Calculated properties

According to DFT (PBEsol), Ag2AlGaSe4 in I-4 has an elastic stiffness constant C13 of 53.16 GPa, an elastic stiffness constant C33 of 71.95 GPa, an elastic stiffness constant C44 of 23.26 GPa, a median of the energy distribution of optical transitions of 4.386 eV, a Poisson's ratio νH in the Hill approximation of 0.363 and a longitudinal wave velocity of the polycrystalline aggregate of 3.992 km s⁻¹.
At the vdW-DF level, HfPd2O6 in P-31m, No. 162 shows an elastic stiffness constant C13 of 143.1 GPa, an elastic stiffness constant C33 of 205.8 GPa, an elastic stiffness constant C44 of 122.4 GPa, a Poisson's ratio νH in the Hill approximation of 0.294, a longitudinal wave velocity of the polycrystalline aggregate of 6.239 km s⁻¹ and a shear sound speed (polycrystalline) of 3.372 km s⁻¹.
According to SG4, Li5HF4 in R-3m, No. 166 has an elastic stiffness constant C13 of 22.25 GPa, an elastic stiffness constant C33 of 139.2 GPa, an elastic stiffness constant C44 of 44.21 GPa, a Poisson's ratio νH in the Hill approximation of 0.184, a longitudinal wave velocity of the polycrystalline aggregate of 7.466 km s⁻¹ and a shear sound speed (polycrystalline) of 4.646 km s⁻¹.
According to DFT (r2SCAN), Sr2CdZnO2Te2 in P3m1 has an elastic stiffness constant C13 of 29.24 GPa, an elastic stiffness constant C33 of 71.03 GPa, an elastic stiffness constant C44 of 23.07 GPa, a Poisson's ratio νH in the Hill approximation of 0.289, a longitudinal wave velocity of the polycrystalline aggregate of 3.904 km s⁻¹ and a shear sound speed (polycrystalline) of 2.128 km s⁻¹.
At the DFT (PBEsol) level, Cd4S2SeTe in P-4m2 shows an elastic stiffness constant C13 of 47.39 GPa, an elastic stiffness constant C33 of 64.34 GPa, an elastic stiffness constant C44 of 21.60 GPa, a Poisson's ratio νH in the Hill approximation of 0.366, a longitudinal wave velocity of the polycrystalline aggregate of 3.721 km s⁻¹ and a shear sound speed (polycrystalline) of 1.710 km s⁻¹.
According to DFT (PBEsol), Cs2Na2Mg4Sb3As in I4mm, No. 107 has an elastic stiffness constant C13 of 11.32 GPa, an elastic stiffness constant C33 of 20.24 GPa, an elastic stiffness constant C44 of 3.94 GPa, a Poisson's ratio νH in the Hill approximation of 0.290, a longitudinal wave velocity of the polycrystalline aggregate of 2.890 km s⁻¹ and a shear sound speed (polycrystalline) of 1.572 km s⁻¹.
At the DFT (PBEsol) level, Fe6NO in R-3 shows an elastic stiffness constant C13 of 121.8 GPa, an elastic stiffness constant C33 of 272.0 GPa, an elastic stiffness constant C44 of 98.00 GPa, a largest atomic spin magnetic moment of 1.903 Bohr magnetons, a Poisson's ratio νH in the Hill approximation of 0.289 and a longitudinal wave velocity of the polycrystalline aggregate of 6.192 km s⁻¹.
At the DFT (r2SCAN) level, Pd2AgSn in P4/mmm, No. 123 (in the Pd2CuSn lattice) shows an elastic stiffness constant C13 of 201.2 GPa, an elastic stiffness constant C33 of 269.3 GPa, an elastic stiffness constant C44 of 86.28 GPa, a Poisson's ratio νH in the Hill approximation of 0.373, a longitudinal wave velocity of the polycrystalline aggregate of 5.069 km s⁻¹ and a shear sound speed (polycrystalline) of 2.278 km s⁻¹.
According to DFT (r2SCAN), PtAg3 in I4/mmm, No. 139 has an elastic stiffness constant C13 of 124.0 GPa, an elastic stiffness constant C33 of 161.2 GPa, an elastic stiffness constant C44 of 60.24 GPa, a Poisson's ratio νH in the Hill approximation of 0.370, a longitudinal wave velocity of the polycrystalline aggregate of 3.804 km s⁻¹ and a shear sound speed (polycrystalline) of 1.727 km s⁻¹.
According to optB88-vdW, IrSi in P63/mmc, No. 194 has an elastic stiffness constant C13 of 140.3 GPa, an elastic stiffness constant C33 of 461.0 GPa, an elastic stiffness constant C44 of 120.2 GPa, a Poisson's ratio νH in the Hill approximation of 0.345, a longitudinal wave velocity of the polycrystalline aggregate of 5.121 km s⁻¹ and a shear sound speed (polycrystalline) of 2.490 km s⁻¹.
According to DFT (PBEsol), TaCr2AlC2 in P63/mmc, No. 194 has an elastic stiffness constant C13 of 132.4 GPa, an elastic stiffness constant C33 of 362.1 GPa, an elastic stiffness constant C44 of 122.5 GPa, a largest atomic spin magnetic moment of 1.015 Bohr magnetons, a Poisson's ratio νH in the Hill approximation of 0.229 and a longitudinal wave velocity of the polycrystalline aggregate of 6.468 km s⁻¹.
According to DFT (r2SCAN), Ir2CoNiAl4 in P4mm, No. 99 has an elastic stiffness constant C13 of 145.4 GPa, an elastic stiffness constant C33 of 304.5 GPa, an elastic stiffness constant C44 of 140.8 GPa, a largest atomic spin magnetic moment of 0.901 Bohr magnetons, a Poisson's ratio νH in the Hill approximation of 0.255 and a longitudinal wave velocity of the polycrystalline aggregate of 6.066 km s⁻¹.